Simulation summary

When RuLaKH6 (F-43m) is calculated with r²SCAN, the net magnetization is 0.0 Bohr magnetons per atom.

When AlNi18O38 (P-3) is calculated with r²SCAN, the shear modulus G is 43 GPa and the Young's modulus is 106 GPa.